hexagonal Hf4InC2Bi (space group P-6m2, hexagonal) (in the unit cell of Hf4InC2Sb) was studied in r²SCAN, where its reflectance at 589 nm equals 48.98 %, its RI at 589 nm equals 2.642, its k at 589 nm equals 2.729, its RI at 193 nm equals 1.714 and its k at 193 nm equals 2.219.